First-principles data

amorphous Al2O3 on the (11-20) surface of ZnO, O atom (bonded to 2 Al at 1.77 to 1.85 Å and 1 Zn at 2.09 Å; 0.8 Å into the amorphous Al2O3 from the interface) in a stack; PBEsol ΔSCF on HSE06 geometries (remark: atoms' shifts narrowly missed their lab check; one small model of the interface; includes this model's interface dipole); O 1s binding energy shift relative to the average inside the ZnO layer 0.23 eV; initial-state (IS) term of the O 1s core-level shift (CLS) with the mean line inside the ZnO set to zero -0.50 eV; final-state screening component of the O 1s XPS shift from the mean line in the bulk-like region of the ZnO 0.73 eV
gaseous TaCl5(PH3), name: pentachloro(phosphine)tantalum; B2GP-PLYP-D3(BJ)//ωB97X-D3(BJ) (remark: not checked against measurements; DFT may falsely share the charge between the ion's pieces); adiabatic ionization energy (cation is a weakly bound complex of fragments) 9.43 eV
TiN (B1) Σ3(441)/(225)[1-10] ATGB; DFT (PBEsol) (remark: not checked against measurements); excess energy of the grain boundary per unit area 1.553 J/m²
an isolated pair of neutral Ga and Re atoms, lowest electronic state found; scalar-relativistic r2SCAN; E_HOMO at R = 0.35 Å -5.73 eV; E_HOMO at R = 0.4 Å -5.43 eV; E_HOMO at R = 0.45 Å -5.38 eV; E_HOMO at R = 0.5 Å -5.24 eV; E_HOMO at R = 0.6 Å -5.56 eV; E_HOMO at R = 0.7 Å -5.30 eV
amorphous HfO2 with 6.7 OH per nm², (cyclopentadienyl)tris(dimethylamido)hafnium adsorbed on a full inhibitor layer of 2,2,6,6-tetramethyl-3,5-heptanedione (enol) (bound by Hthd + OH* → C11H19O2* + H2O; 1.7 per nm²), less one molecule per cell,, 1.19 nm² cell; rev-vdW-DF2//r2SCAN+rVV10 (remark: not checked against measurements; one patch of a glass that a learned potential made); adsorption energy for molecular (undissociated) adsorption, negative if favourable -0.91 eV
carbon (C) (space group Fd-3m), substitutional I impurity, defect charge +1, concentration 1e20 cm⁻³, carrier-phonon scattering not included; PBEsol (partly with r2SCAN force constants) + T-matrix and Boltzmann transport (remark: the same calculation in r2SCAN missed its lab check on dopants that give free carriers; from a small supercell, whose images affect the defect strongly; the force constants are rough); lattice thermal conductivity at room temperature with defect scattering from the mass difference only 521 W/(m·K); κ_L (300 K, defect IFC perturbation only) 510 W/(m·K)
amorphous mixed oxide of indium, gallium and zinc in the atomic proportions 1:2:1, O atom (bonded to 1 In and 2 Ga; 3.81 Å from the defect) at interstitial H (charge +1; as a hydroxyl; nearest metals Zn at 2.4 Å, Ga at 2.4 Å, In at 2.4 Å, Ga at 2.8 Å and In at 2.8 Å); r2SCAN meta-GGA (remark: such values missed their lab check; a learned potential made the glass); ¹⁷O quadrupole coupling constant (C_Q) 5.34 MHz; EFG asymmetry parameter η 0.36
chain-C6 adsorbed on Ni/Si-terminated NiSi(111), chain-C6: a chain of bare carbon atoms; r2SCAN+rVV10//rev-vdW-DF2 (remark: the same calculation in rev-vdW-DF2 missed its lab check; the surface itself rearranges); formation energy (reference species: CH4(g), H2(g)) 12.02 eV
hydroxylated monoclinic ZrO2(-111) facet bearing 4.5 bridging OH groups per square nanometer, reaction O-H* + Hf(NMe2)4 → O-Hf(NMe2)3* + HNMe2 (Hf(NMe2)4 = tetrakis(dimethylamido)hafnium) at a full inhibitor layer of acetic acid (bound by AcOH + OH* → C2H3O2* + H2O; 4.5 per nm²), less one molecule per cell,, in-plane cell area 1.33 nm²; optB88-vdW//r2SCAN+rVV10 (remark: not checked against measurements; from a constrained structure, not a true saddle); E_TS − E(separated reactants) -1.33 eV; change in transition-state energy on inhibition, inhibited minus uninhibited, most favourable site on each surface 0.89 eV
lone Mo adatom on the Pd-alloyed Cu(111) surface, with Pd in 25% of top-layer sites; DFT (PBEsol) (remark: not checked against measurements; the added element's arrangement is assumed); lowest hopping diffusion barrier 0.126 eV
splitting of chemisorbed CH3CCH2 into adsorbed CH3CCH and a hydrogen adatom on Al-terminated θ-CuAl2(001); rev-vdW-DF2 (remark: not checked against measurements); Δ_rE for separately adsorbed species 0.56 eV
Lu-Os compound Lu3Os (space group Pnma), structure optimized with r2SCAN, axes chosen so that b > a > c; r2SCAN meta-GGA; ρ₀λ product along a (constant mean free path approximation) 38.2 ×10⁻¹⁶ Ω m²; (ρ₀λ)_b, constant mean free path 29.3 ×10⁻¹⁶ Ω m²; (ρ₀λ)_c, constant mean free path 34.5 ×10⁻¹⁶ Ω m²; ρ×λ figure of merit (constant mean free path, from the isotropic average of the conductivity tensor) 33.6 ×10⁻¹⁶ Ω m²
SiCl4 adsorbed on fluorinated rutile TiO2(110), with 5.2 terminal F and 5.2 bridging F per nm², coverage 0.87 per nm², intact; rev-vdW-DF2//r2SCAN+rVV10 (remark: not checked against measurements; depends on the slab's thickness; the surface is metastable, as it has a lower form); energy of adsorption, negative when adsorption is favorable -0.30 eV
wurtzite Al0.75Sc0.25N with substitutional Zn (4.17% of cations) and substitutional O (4.17% of anions), relaxed lattice parameters and positions (zero stress), one Al34Sc12Zn2N46O2 SQS, no configurational averaging; r2SCAN+rVV10; effective coordination number of nitrogen 3.8; mean interatomic distance from N to its bonded neighbors 1.930 angstrom; effective coordination number of oxygen 3.3; mean interatomic distance from O to its bonded neighbors 1.940 angstrom
gaseous PdO, name: palladium monoxide; binary-encounter-Bethe (BEB) theory on Hartree-Fock orbitals with an ωB97M-V threshold (remark: not checked against measurements; Hartree-Fock's electronic state may differ from DFT's); maximum total electron-impact ionization cross section 7.00 Å²; electron impact energy at maximum σ_ion 90 eV
amorphous Si3N4 with 4.3 NH2 and 4.3 NH per nm², carrying the product of Ru(tmm)(CO)3 → Ru(tmm)(CO)2* + CO, reaction Ru(tmm)(CO)2* + H2 → Ru(tmm)(CO)(H2)* + CO, in-plane cell area 1.16 nm²; HSE06-D3(BJ)//r2SCAN+rVV10 (remark: not checked against measurements; its edge-sharing tetrahedra may be unusually reactive; one patch of a glass that a learned potential made; the slab has a lower form); E(adsorbed products) − E(separated reactants) 1.05 eV; E(separated products) − E(separated reactants) 1.27 eV; product desorption energy 0.22 eV
amorphous InGaZnO4, Zn atom (neighbours O at 1.86, 1.98 and 2.05 Å; nearest metal Ga at 2.76 Å; 1.9 Å from the defect) at an O vacancy (charge +1; the missing O was bonded to 2 Ga and 1 Zn; nearest metals Ga at 1.7 Å, Zn at 1.9 Å, In at 2.8 Å, Ga at 2.8 Å and In at 3.4 Å); HSE06 on r2SCAN geometries (remark: not checked against measurements; a learned potential made the glass; the isotropic part lacks core polarization; this form is never the stable one in HSE06); Fermi contact term a_iso for ⁶⁷Zn 125 MHz; smallest-magnitude principal component of the zinc-67 hyperfine interaction 112 MHz; intermediate-magnitude principal value of the ⁶⁷Zn hyperfine tensor 118 MHz; principal ⁶⁷Zn HFCC (largest in magnitude) 144 MHz
bare Co(0001), N atom (in H5NSi3; bonded to 3 Si, and to Co of the surface) of reacted trisilylamine (split into H8NSi3 (on Co) and H (on Co)), coverage 1.19 per nm²; r2SCAN on r2SCAN+rVV10 geometries (remark: other products may be lower); ground-state q_Bader(N) -2.22 e; Bader charge on core-ionised N, counting the hole's positive charge -1.74 e; adsorbate Bader electron gain in the core-hole state (overstates charge transfer) 0.94
the gas-phase reaction NbCl5(PH3) → NbCl5 + PH3; r2SCAN-D4//PBE0-D3(BJ) (remark: not checked against measurements); bond strength as the dissociation enthalpy at T = 298 K 53.0 kJ mol⁻¹
AlN(0001), with NH2 on three in four of the top Al atoms and NH3 on the rest, band of the symmetric N-H stretch of weakly hydrogen-bonded NH2 bonded to Al (6 modes per cell), 1.0 nm² cell; r2SCAN+rVV10 (remark: the slab has an unscreened polarization field); harmonic band position averaged over modes with intensities as weights 3482 cm⁻¹; harmonic vibrational frequency upon H-to-D isotopic substitution 2517 cm⁻¹
exchange reaction In(CH3)3(g) + Zn(C2H5)2(g) → In(C2H5)(CH3)2(g) + Zn(C2H5)(CH3)(g); PW6B95-D3(BJ) on a saddle from the learned potential OrbMol-v2 (remark: not checked against measurements; DFT didn't confirm this saddle); singlet transition-state energy without ZPE relative to the free reactants -21.0 kJ mol⁻¹
bulk SnF4 (space group I4/mmm), etch reaction SnF4(s) + 4 Hacac(g) → Sn(acac)4(g) + 4 HF(g); rev-vdW-DF2//r2SCAN+rVV10 (remark: only r2SCAN+rVV10 has a lab check's verdict); energy change of the overall reaction per etched atom 2.06 eV
anatase TiO2 supercell of 8 formula units with 2 Al substituting for Ti and 2 Cl for O, stress-free P-1 cell, most stable atomic arrangement found, axes from the ideal anatase unit cell (a ≤ b); DFT (PBEsol) (remark: the same calculation in PBEsol on the r2SCAN+rVV10 structure missed its lab check); ion-clamped dielectric constant in the a direction 4.94; relative permittivity at optical frequencies for E ∥ b 4.79; c-axis electronic dielectric constant 3.83
Sc(MeCp)3 adsorbed on Al/Sc-terminated Al3Sc(111); rev-vdW-DF2 (remark: this method missed its lab check on binding energies); ΔG of adsorption at 200 °C and a pressure of 10 Pa, harmonic adsorbate model -0.13 eV; ΔG of adsorption at 300 °C and a pressure of 10 Pa, harmonic adsorbate model 0.18 eV; ΔG of adsorption at 400 °C and a pressure of 10 Pa, harmonic adsorbate model 0.48 eV
an O vacancy near the interface of Al2O3 on Ge(001), 1.4 Å into the amorphous Al2O3 from interface 1, the upper (001) face of Ge against Al2O3, at a site bonded to 1 Al + 1 Ge; r2SCAN meta-GGA (remark: one site in one model; one charge is only metastable; includes a wider rearrangement of the stack; the carrier is trapped on other atoms nearby; the same calculation in HSE06 missed its lab check); thermodynamic charge-state transition energy (+1/0) from the top of the germanium valence band -0.50 eV
tungsten (W) (space group Im-3m), unsupported 0.63-nm-thick nanosheet with (100) faces, made, 4 ML thick; PBEsol on rescaled r2SCAN geometries (remark: functionals differ widely on its moments); largest local magnetic moment on any atom 0.00 μ_B
t-phase HfO2 (space group P42/nmc) with 6.25 cation% Te, relaxed lattice parameters and positions (zero stress), one Hf30Te2O64 SQS, no configurational averaging; DFT (PBEsol) (remark: the same calculation in r2SCAN+rVV10 missed its lab check; the tetragonal cell is distorted, and is tetragonal only on average); energy referenced to the polar Pca21 structure 73.7 meV per formula unit
AlMe3 adsorbed on 4H-SiC(000-1), with one H on each top C atom, coverage 1.02 per nm², intact; r2SCAN+rVV10; net Bader charge of the adsorbate -0.01 e; adsorption-induced change in vacuum level, ΔE_vac 0.08 eV
bond cleavage in SiCl2CH3* to yield CH3* and SiCl2* on the Si-terminated TiSi(210) slab (bulk cell with b < c < a); optB88-vdW//rev-vdW-DF2 (remark: the same calculation in rev-vdW-DF2 missed its lab check); activation energy from the adsorbed reactant 1.36 eV
ion-pair production in the gas phase (e + AlBrI → AlI⁺ + Br⁻ + e); ωB97M-V//ωB97X-D3(BJ) (remark: not checked against measurements); thermodynamic threshold energy at 0 K 7.75 eV
centrosymmetric orthorhombic (Pbcn) HfO2 with Lu dopants on 6.25% of the metal sites and dopant-compensating vacancies on 1.56% of the O sites, relaxed lattice parameters and positions (zero stress), one Hf30Lu2O63 SQS, no configurational averaging; HSE06 on r2SCAN+rVV10 geometries (remark: not checked against measurements); calculated energy gap (counting any defect levels) 5.2 eV
the gas-phase dissociation CF2BrI⁺ → CFBrI + F⁺; ωB97M-V//ωB97X-D3(BJ) (remark: not checked against measurements); dissociation energy at 0 K 12.35 eV